Crystal  Case  Method  Remark  (0/-1) charge transition level above the VBM of monoclinic ZrO2 [eV]  Thermodynamic transition level (0/-1) below the monoclinic ZrO2 CBM [eV]  0/-1 CTL referenced to the VBM of amorphous SiO2 [eV]  EC − Et (0/-1, a-SiO2) [eV]
H interstitial near the m-ZrO2(001)/a-SiO2 interface  site in a-SiO2 at 6.8 Å from interface no. 2, bound to 1 O in the +1 state and to 1 Si in the -1 state  HSE06  one site in one model; a metastable level; this method missed its lab check  3.69  1.51  4.30  3.17